First-principles data

Task: estimate the scalar-relativistic Hartree-Fock result for an isolated neutral S–Ag atom pair (lowest electronic state found, relative to the separate atoms) (remark: not checked against measurements).
Answer: interatomic potential at 2 Å 0.136 eV and interatomic potential at 2.2 Å -0.841 eV

Task: estimate the scalar-relativistic LDA result for an isolated neutral O–Ba atom pair (lowest electronic state found, relative to the separate atoms) (remark: not checked against measurements).
Answer: interatomic potential at 0.5 Å 861.1 eV, interatomic potential at 0.6 Å 490.3 eV, interatomic potential at 0.7 Å 297.9 eV, interatomic potential at 0.8 Å 184.1 eV, interatomic potential at 0.9 Å 109.8 eV and interatomic potential at 1 Å 62.79 eV